Simulation summary

[r2SCAN molecular dynamics] (2×1)-reconstructed Si0.5Ge0.5(100) surface with one H bonded to each dimer atom and 4.9 HF per nm² added afterward, recoil ejection of GeH2SiF3 from the surface, COM kick to GeH2SiF3 along the outward normal, 1 Ge-Si bond to slab, group's Ge at depth 1.66 Å from topmost atom, A_cell = 1.22 nm², T = 0 K (remark: not checked against measurements; may be off, as the trajectory didn't conserve energy well): outward kinetic energy left to the GeH2SiF3 once it has escaped (estimated after a recoil of 4.507 eV) = 0.24 eV